We ran vdW-DF-cx on ScTa₅ [Cmmm, No. 65] and found that its average DOS within approximately ±0.2 eV of the Fermi level is 1.495 states/eV per atom.
When GeMn₃ [I4/mmm, No. 139] (+1% biaxial strain in the (100) plane, other dimensions held) is calculated with PBEsol (remark: not the ground state), the average DOS within approximately ±0.2 eV of the Fermi level is 0.723 states/eV per atom, the mean magnitude of the group velocity on the Fermi surface is 2.619 10⁵ m/s, the spin polarization P close to the Fermi level is -14.21 %, the maximum local spin moment is 1.828 μ_B, the elastic strain energy is 3.309 meV per atom and the direction-averaged in-plane stress σ_ip (positive for tension) is 4.509 GPa. Experimentally, unstrained GeMn3 (D0_22, I4/mmm) has an ordered moment of 1.7 μB (for Mn, 298 K, composition Mn3.4Ge, site II, alternative solution).
We ran LDA on RuTi₅ [Cmmm, No. 65] and found that its average DOS within approximately ±0.2 eV of the Fermi level is 1.299 states/eV per atom.
We ran r2SCAN on Al2Ru [Pmmm] and found that its average DOS within approximately ±0.2 eV of the Fermi level is 0.176 states/eV per atom, its direction-averaged Drude plasma frequency is 3.804 eV and its ⟨ρλ⟩ (orientational average) is 23.29 10⁻¹⁶ Ω m².
When 2H-NbS₂ (+1.2% biaxial strain in the (0001) plane) is calculated with LDA, the average DOS within approximately ±0.2 eV of the Fermi level is 0.898 states/eV per atom, the elastic strain energy is 3.763 meV per atom and the direction-averaged in-plane stress σ_ip (positive for tension) is 3.005 GPa.
We ran OFR2 on Al₅RhTi [P4/mmm, No. 123] and found that its average DOS within approximately ±0.2 eV of the Fermi level is 0.372 states/eV per atom.
We ran HSE06 on hcp Hf [P63/mmc] (+1% biaxial strain in the (10-10) plane) and found that its average DOS within approximately ±0.2 eV of the Fermi level is 0.499 states/eV per atom, its mean magnitude of the group velocity on the Fermi surface is 5.442 10⁵ m/s, its elastic strain energy is 2.883 meV per atom and its direction-averaged in-plane stress σ_ip (positive for tension) is 2.209 GPa.
We ran vdW-DF on Al₅MoNbRh [Pmm2, No. 25] and found that its average DOS within approximately ±0.2 eV of the Fermi level is 0.561 states/eV per atom.